1. InMnGaF6 in P312, (11-20) surface, 10.9 Å film: r2SCAN+rVV10 IP 5.98 eV
2. scheelite-type YVO4 in I41/a, H substituting for O, 6.25% H: r2SCAN+D3(BJ)-ATM total spin magnetic moment of the cell 1 μB, maximum spin magnetic moment on a single atom 0.748 μB
3. ZrNiSi2 in Cmcm, Al substituting for Ni, 1 in 8: HISS DOS within ~0.4 eV of EF 0.248 states/eV per atom
4. Fe5Pt4Pd in P2/m: DFT-HSE06 calculated Eg 0.00 eV
5. RuPtAl2 in P4/mmm: DFT-r2SCAN volume per atom 13.6 Å^3/atom
6. NiAgSe3 (010) surface in C2/m, 5.8 Å slab: DFT-PBEsol DOS within ~0.2 eV of EF 0.378 states/eV per atom
7. Fe5Sn (10-10) surface in P-3m1, 3.5 Å slab: DFT-r2SCAN WF 3.70 eV
8. Ru2Al3 (110) surface in I4/mmm, 6.5 Å slab: optB88-vdW calculated Eg 0.00 eV